LaAu5Ga2Sn (P4/mmm), neutral Sn vacancy, 36-atom cell | r²SCAN | density of states N(E) averaged over approximately EF ± 0.4 eV: 0.363 states/eV per atom
trigonal NiCuAl4 (#164), neutral V(Ni) center, 24-atom cell, from the pure elements | r²SCAN | E_f: 1.62 eV
orthorhombic ordered CoTeCl0.5Br0.5 (#25), neutral Te(Co) center (next to 2 Br and 4 Te), 24-atom cell, from the pure elements | rVV10 | E_f: 1.38 eV
hexagonal CdIn7Se8 (#187), close pair | GAM (remark: doubtful: it includes the strain energy of another functional's geometry) | pair binding energy (negative = bound): -0.994 eV